First-principles data

Formula, Case, Method, Remark, Result
(101) face of alpha-cristobalite SiO2 with 2.4 O-bound trimethylsilyl groups and 2.4 OH groups per square nanometre, "O atom (in C5H2F6O2; bonded to C, and to Si of the surface; accepting an H bond from O) of reacted hexafluoroacetylacetone (enol) (turned into C6H5F6O2 (with CH3 from the slab, on Si)), coverage 0.61 per nm²", HSE06 ΔSCF on r2SCAN+rVV10 geometries, "its lab check passed, but had no case like this; one of several forms of this termination; other products may be lower", "O 1s core ionization energy (relative to the vacuum level of the surface with no adsorbate, calibrated using one experimental peak) 537.34 eV; O 1s CLS relative to the substrate component 0.12 eV"
clean (001) face of HfO2 in the monoclinic phase, "surface O atom (bonded to 2 Hf, and to C of the adsorbate; 0.2 Å above the adsorbate-free surface's top heavy atom) beside intact adsorbed acetylacetone (enol), coverage 0.95 per nm²", PBEsol ΔSCF on r2SCAN+rVV10 geometries, "its lab check passed, but had no case like this; the surface is metastable, as it has a lower form; at best metastable, as a reacted form is lower; a bond of the surface opens", "O 1s core ionization energy (relative to the vacuum level of the surface with no adsorbate, calibrated using one experimental peak) 537.14 eV; O 1s CLS relative to the substrate component 0.96 eV"
OH-terminated amorphous Al2O3 (7.2 OH nm⁻²), "surface O atom (bonded to H and Al, and to Si of the adsorbate; 0.2 Å below the adsorbate-free surface's top heavy atom) beside intact adsorbed SiF2, coverage 0.90 per nm²", r2SCAN ΔSCF on r2SCAN+rVV10 geometries, "its lab check passed, but had no case like this; one small patch, and a learned potential made the glass; the surface is metastable, as it has a lower form; a bond of the surface opens", "O 1s core ionization energy (relative to the vacuum level of the surface with no adsorbate, calibrated using one experimental peak) 538.42 eV; O 1s CLS relative to the substrate component 2.39 eV; initial-state contribution to the O 1s core-level shift relative to the substrate peak 1.63 eV; relaxation contribution to the O 1s chemical shift with respect to the substrate peak 0.76 eV"